Calculated properties

Formula & Symmetry & Functional & Calculated bandgap [eV] \\
\hline
YbI2 & Pnma & HSE06 & 3.20 \\